Calculated properties

## AlN (wurtzite), Mg content 16.7% and Ti content 16.7% of cation sites, (0001) film at -3% biaxial strain, one quasi-random Al32Mg8Ti8N48 cell, single domain
LDA results
remark: not checked against measurements
piezoelectric coefficient e33: 1.24 C/m2
piezoelectric coefficient e31: -0.77 C/m2
piezoelectric coefficient e15: -0.48 C/m2
e31,f: -1.26 C/m2

## wurtzite AlN doped with 16.7% Sb on the cation sites, stress-free, one quasi-random Al40Sb8N48 cell, single domain
r²SCAN results
remark: not checked against measurements
piezoelectric coefficient e33: 0.85 C/m2
piezoelectric coefficient e31: -0.05 C/m2
piezoelectric coefficient e15: -0.06 C/m2
e31,f: -0.30 C/m2